compound, symmetry, case, functional, remark, result
Ba2Cd4InSi3, P-4m2, on the lattice of Ba2Ag4InSi3, HISS, -, density of states within about 0.2 eV of the Fermi level 0.236 states/eV per atom
Ta2Re4Mo, "C2/m, monoclinic", -, r2SCAN-L, -, density of states within about 0.2 eV of the Fermi level 0.727 states/eV per atom
Ta5Co4Mo, P4/mmm, -, rev-vdW-DF2, -, density of states within about 0.2 eV of the Fermi level 1.096 states/eV per atom
LaB6, "Pm-3m, cubic", -, hybrid DFT (HSE06), -, density of states within about 0.2 eV of the Fermi level 0.107 states/eV per atom
A15 Ta, -, -, MS2, -, density of states within about 0.2 eV of the Fermi level 0.993 states/eV per atom
La2Ru2SnSi, "P4mm, tetragonal", -, DFT (r2SCAN), -, density of states within about 0.2 eV of the Fermi level 0.817 states/eV per atom
CrNbF6, "P4/mmm, tetragonal", no spin, r2SCAN+SOC, -, density of states within about 0.2 eV of the Fermi level 1.257 states/eV per atom; energy relative to the ferromagnetic start 2903 meV per Cr atom
Ti2N2Se, "P-3m1, trigonal", -, DFT (r2SCAN), -, density of states within about 0.2 eV of the Fermi level 0.126 states/eV per atom; shear modulus (Hill average) 75.42 GPa; Young's modulus (Hill average) 196.1 GPa; elastic constant C11 269.6 GPa; elastic constant C12 141.9 GPa; elastic constant C13 99.29 GPa
hexagonal WC, "P-6m2, hexagonal", +2.4% uniaxial strain along [1-100], DFT (LDA), -, "density of states within about 0.2 eV of the Fermi level 0.154 states/eV per atom; mean Fermi velocity 5.408 10⁵ m/s; energy relative to the unstrained cell 11.11 meV/atom; uniaxial stress, positive in tension 14.91 GPa"
V5Co, Cmmm, +1.5% biaxial strain in the (001) plane, DFT-PBEsol, -, "density of states within about 0.2 eV of the Fermi level 0.931 states/eV per atom; energy relative to the unstrained cell 4.166 meV/atom; mean in-plane stress, positive in tension 3.641 GPa"
ZnNi5, "R32, rhombohedral", -, hybrid DFT (HSE06), "doubtful: the run may have ended in a false, metastable or unconverged electronic or spin state", density of states within about 0.2 eV of the Fermi level 0.433 states/eV per atom; spin polarisation near the Fermi level -42.37 %; largest spin moment on one atom 0.868 μB
CoPd4Ni2Fe, P4mm, -, DFT-PBEsol, -, density of states within about 0.2 eV of the Fermi level 1.230 states/eV per atom; spin polarisation near the Fermi level -71.72 %; largest spin moment on one atom 2.960 μB
tetragonal rutile VO2, -, "-2.25% uniaxial strain along [110], other dimensions held", MN15-L, -, density of states within about 0.2 eV of the Fermi level 0.406 states/eV per atom; spin polarisation near the Fermi level 100 %; largest spin moment on one atom 1.265 μB
Hf5Cd4Al, "P4/mmm, tetragonal", -, DFT (r2SCAN), -, density of states within about 0.2 eV of the Fermi level 0.828 states/eV per atom
Ir3Ge, Fm-3m, -, hybrid DFT (HSE06), -, density of states within about 0.2 eV of the Fermi level 0.936 states/eV per atom; mean Fermi velocity 3.447 10⁵ m/s
Ir4CuAl3, Pmmm, -, WC, -, density of states within about 0.2 eV of the Fermi level 0.382 states/eV per atom
In5Au2SnSb, "Imm2, orthorhombic", -, DFT (r2SCAN), -, density of states within about 0.2 eV of the Fermi level 0.376 states/eV per atom
TaIrCoCu, F-43m, -, vdW-DF2, -, density of states within about 0.2 eV of the Fermi level 0.355 states/eV per atom; mean Fermi velocity 3.365 10⁵ m/s
PtNiAl2, "Fm-3m, cubic", -, hybrid DFT (HSE06), -, density of states within about 0.2 eV of the Fermi level 0.268 states/eV per atom; mean Fermi velocity 11.27 10⁵ m/s
LaPtIn4Ga2, "P4/mmm, tetragonal", -, LAK, -, density of states within about 0.2 eV of the Fermi level 0.251 states/eV per atom
HfCo2Al5, "I4/mmm, tetragonal", -, vdW-DF2, -, density of states within about 0.2 eV of the Fermi level 0.462 states/eV per atom
B4N3Sb, "Amm2, orthorhombic", -, WC, -, density of states within about 0.2 eV of the Fermi level 0.177 states/eV per atom
TaPd, "P4/nmm, tetragonal", +2% uniaxial strain along [100], hybrid DFT (HSE06), -, density of states within about 0.2 eV of the Fermi level 0.358 states/eV per atom; mean Fermi velocity 6.750 10⁵ m/s
MoPd3, "R-3m, rhombohedral", -, HSEsol, -, density of states within about 0.2 eV of the Fermi level 0.768 states/eV per atom; mean Fermi velocity 5.046 10⁵ m/s
ordered W1.5Mo1.5Ni, "P4mm, tetragonal", -, DFT (LDA), -, density of states within about 0.2 eV of the Fermi level 0.818 states/eV per atom
Ca2Pd2Zn, "Immm, orthorhombic", +5.4% shear strain between [010] and [100], DFT (r2SCAN), -, density of states within about 0.2 eV of the Fermi level 0.395 states/eV per atom; energy relative to the unstrained cell 7.009 meV/atom; shear stress 2.058 GPa
NiAs-type PdTe, -, -, WC, -, density of states within about 0.2 eV of the Fermi level 0.525 states/eV per atom; mean Fermi velocity 5.730 10⁵ m/s
Ti2TaCo, "Ama2, orthorhombic", -, hybrid DFT (HSE06), -, density of states within about 0.2 eV of the Fermi level 0.588 states/eV per atom
ZrPd5Ga, "P4/mmm, tetragonal", +1% uniaxial strain along [001], DFT (LDA), -, density of states within about 0.2 eV of the Fermi level 0.174 states/eV per atom
Hf3Mn2Ag, "P4/mmm, tetragonal", at 15 GPa, r2SCAN+rVV10, -, density of states within about 0.2 eV of the Fermi level 0.567 states/eV per atom
hexagonal TiB2, -, "+3.6% uniaxial strain along [11-20], other dimensions held", rSCAN, -, density of states within about 0.2 eV of the Fermi level 0.133 states/eV per atom
CaPt2GaSi, "P4/nmm, tetragonal", -, SCAN, -, density of states within about 0.2 eV of the Fermi level 0.516 states/eV per atom